ZrMnB4 [Pbam] by r2SCAN -> zirconium electric field gradient (Vzz) -2.98 ×10²¹ V/m², (Vxx − Vyy)/Vzz at the Zr site 0.07, absolute value of eQV_zz/h at the zirconium nucleus 12.7 MHz, highest Zr NQR frequency 3.80 MHz, manganese electric field gradient (Vzz) -3.58 ×10²¹ V/m², (Vxx − Vyy)/Vzz at the Mn site 0.43
Tl2Mn2SnS6 [C2/m] by r2SCAN -> tin electric field gradient (Vzz) -3.68 ×10²¹ V/m², (Vxx − Vyy)/Vzz at the Sn site 0.33